crystal & functional & remark & activation barrier relative to the adsorbed reactant [eV] \\
\hline
the reaction SiH2Cl* → SiHCl* + H* on Mo(110) & rev-vdW-DF2 & this method missed its lab check & 0.12 \\